Computed values

When caledonite Pb5Cu2(CO3)(SO4)3(OH)6 is calculated with r2SCAN meta-GGA, the flatness of the equilibrium shape is 1.37 and the mean surface energy of the equilibrium shape is 0.41 J/m².
We ran r2SCAN meta-GGA on a neutral cadmium vacancy (V_Cd) in tetragonal CuCd2InSe4 in I-42m and found that its change of the net moment by a vacancy is 0.00 μB.
We ran r2SCAN+rVV10 on the (10-11) surface of HfTi3 in P6/mmm and found that its work function is 3.73 eV.
We ran a hydrogen-like model (on r2SCAN+rVV10's band mass) on interstitial K in MgHg2CdSe4 in I-42m (remark: a hydrogen-like estimate) and found that its defect's donor level, below the conduction-band bottom is 0.01 eV and its defect's deepest level, from the nearer band edge is 0.01 eV.
When the (210) surface of TaCoSi in Pnma (no spin) is calculated with r2SCAN meta-GGA, the surface energy is 2.76 J/m2.
We ran r2SCAN meta-GGA on the (010) facet of orthorhombic Fe3NiP2 in Pmc2_1 and found that its adsorption energy of COOH by r2SCAN is -1.58 eV, its adsorption energy of HCOO by r2SCAN is -1.97 eV and its adsorption energy of COOH less that of HCOO by r2SCAN is 0.397 eV.
We ran vdW-DF3-opt2 on tetragonal Ba2Ga in I4/mmm and found that its density is 4.65 g/cm³, its energy above competing phases is 0 meV/atom and its states at Fermi level is 0.67 per eV per atom.
When monoclinic SiTeS in P2_1/c is calculated with r2SCAN+rVV10, the energy of formation is -0.39 eV/atom.
When tetragonal Ag8Cd15Al8WO32 in I-4 is calculated with r2SCAN meta-GGA, the bulk modulus is 91 GPa.
When triclinic LiTaO3 in P-1 (nonmagnetic calculation) is calculated with r2SCANh, the energy of formation is -2.86 eV/atom. Experiment gives LiTaO3 (hexagonal, R3c) a formation enthalpy of -1419.2 kJ/mol (298 K).
When orthorhombic Ba3SnO4 in Pmn2_1 is calculated with r2SCAN meta-GGA, the volume is 20.2 Å³/atom.
When tetragonal Sr2ZnN2 in I4/mmm is calculated with r2SCAN meta-GGA, the electronic permittivity behind the polarons is 5.62, the static permittivity behind the polarons is 15.4 and the mean energy of the longitudinal polar phonons is 46 meV.